Calculated properties

GaAlN2 [No. 123] (under an applied pressure of 10 GPa) was studied in optB88-vdW, where its calculated bandgap equals 1.2 eV. cubic antiperovskite Ca3NSb was studied in GW (G0W0@PBE), where its calculated bandgap equals 1.0 eV.